Calculated properties

crystal	space group	case	functional	remark	result
Li2MgZrS4	P2/m, monoclinic	-	DFT-HSE06	doubtful: it includes the strain energy of another functional's geometry	E_f -1.62 eV/atom
Ba2LaSbO6	C2/m, monoclinic	Sb-site Ge (Ge_Sb), substitution level 1/4	PET-OMat-S (machine-learned potential)	-	energy of substitution 1.20 eV
Cu6Zn5Al	Cmmm, orthorhombic	-	DFT-PBEsol	-	near-Fermi-level density of states (DOS, window half-width ≈ 0.4 eV) 0.231 states/eV per atom; polycrystalline shear modulus in the Voigt-Reuss-Hill approximation 47.42 GPa; Hill-averaged Young's modulus 127.5 GPa; Poisson's ratio (Voigt–Reuss–Hill average) 0.345; v_L (polycrystal) 4.936 km/s; polycrystalline transverse sound velocity 2.402 km/s
ordered SrMgSi0.5Sn0.5	P2_1/m, monoclinic	-	DFT-HSE06	-	calculated band gap 0.00 eV
Fe6CoPt2Ni	P4mm	-	HSEsol	-	near-Fermi-level density of states (DOS, window half-width ≈ 0.2 eV) 0.365 states/eV per atom; spin polarization around the Fermi energy -43.50 %; maximum site-projected spin moment 3.507 Bohr magnetons
PtSSe	-	two-dimensional crystal	DFT-HSE06	doubtful	ionization potential 6.98 eV
Fe4Al3	I4/mmm, tetragonal	(001)-oriented surface, film thickness 9.8 Å	DFT-r2SCAN	-	work function φ 3.80 eV
HgGaSbTe	R3m, rhombohedral	(11-20)-oriented surface, film thickness 8.9 Å	DFT-HSE06	-	calculated E_g^dir 1.496 eV
Sr2CaIr	Pnma, orthorhombic	(010)-oriented surface, film thickness 9.7 Å	DFT-r2SCAN	-	near-Fermi-level density of states (DOS, window half-width ≈ 0.2 eV) 0.366 states/eV per atom
AlB2-type MgB2	P6/mmm, hexagonal	Mg-site Zr (Zr_Mg), dopant: Zr, 12.5%	DFT-HSE06	-	near-Fermi-level density of states (DOS, window half-width ≈ 0.4 eV) 0.155 states/eV per atom
Cu3SbTe4	I-42m, tetragonal	(100)-oriented surface, film thickness 9.0 Å	DFT-r2SCAN	-	work function φ 5.07 eV
Nb5Ge3	Fmmm, orthorhombic	Ge-site Be (Be_Ge) (10-fold site), substitution level 1/12	DFT-r2SCAN	-	cell length a 9.434 Å; unit-cell edge length b 9.435 Å; unit-cell edge length c 12.01 Å; mean distance between the dopant and its 10 nearest neighbours 2.764 Å; change in average atomic volume -0.593 %
ordered W0.25Mo0.75S1.75Te0.25	Pm, monoclinic	neutral native Te interstitial (Te_i), 24-atom host supercell	HSE06+D3(BJ)	doubtful: the cells may differ in a second way, such as a distortion that only some of them made, so their differences needn't come from the stated change	calculated width of the largest electronic gap close to E_F 0.654 eV; calculated occupied-unoccupied gap 0.654 eV
TiTaSi	P31m, trigonal	Si-site Ge (Ge_Si) (6-fold site), substitution level 1/9	DFT (LDA)	doubtful: the average over energy may be far from the value at the Fermi level itself, and can even change the other way	near-Fermi-level density of states (DOS, window half-width ≈ 0.4 eV) 0.787 states/eV per atom
Fe5Ir	P4/mmm, tetragonal	(101)-oriented surface, film thickness 10.7 Å	DFT-HSE06	-	near-Fermi-level density of states (DOS, window half-width ≈ 0.2 eV) 0.360 states/eV per atom; spin polarization around the Fermi energy -29.02 %; maximum site-projected spin moment 3.400 Bohr magnetons
Cs2TiF4Cl2	C2/m, monoclinic	(010)-oriented surface, film thickness 6.9 Å	HISS+SOC	-	electron affinity 2.87 eV
Fe6Ga2Al	C2/m, monoclinic	(100)-oriented surface, film thickness 7.9 Å	DFT-HSE06	doubtful: the cells may differ in a second way, such as a distortion that only some of them made, so their differences needn't come from the stated change	net magnetization 1.85 μB/atom
YTaO4	I41md	(110) surface, 9.8 Å film	DFT-r2SCAN	-	ionization potential 7.38 eV
UBi2O6	P-3m1	Sb substituting for Bi, 1 in 8	DFT-HSE06	-	calculated width of the largest electronic gap close to E_F 2.545 eV; calculated occupied-unoccupied gap 2.545 eV
Hf3S2Se2Te2	C2, monoclinic	two-dimensional crystal, thickness 1 layer	HSE12s	-	calculated E_g^dir 1.841 eV
BiPS	Pnma, orthorhombic	-	DFT-PBEsol	-	E_f -0.12 eV/atom
Ga2S2Se	I4_1md, tetragonal	Ga-site Sn (Sn_Ga), substitution level 1/12	DFT-PBEsol	-	energy of substitution 1.61 eV
V3CrMn	Cmcm, orthorhombic	-	r2SCAN-L	-	near-Fermi-level density of states (DOS, window half-width ≈ 0.2 eV) 0.686 states/eV per atom
Fe3CoNi	R3m, rhombohedral	(11-20)-oriented surface, film thickness 3.7 Å	DFT-PBEsol	not the ground state	mean distance to the closest neighbouring atom 2.336 Å; geometric slab thickness excluding atomic radii 2.461 Å; shortest nearest-neighbor distance 2.196 Å